According to DFT (PBE), Zn5CdMg2Se8 (space group R3m) (-2% equibiaxial strain in (0001)) has a lattice parameter a of 4.054 Å, a unit-cell edge length c of 82.59 Å, a ρ of 4.745 g cm⁻³, a mean nearest-neighbour (NN) spacing of 2.498 Å, a min. Cd–1NN distance of 2.611 Å and a longest Cd bond length in the first coordination shell of 2.656 Å.

According to rSCAN, Pd5PtMn2 (space group P4/mmm) (remark: doubtful: it includes the strain energy of another functional's geometry) has an E_f of -0.40 eV per atom.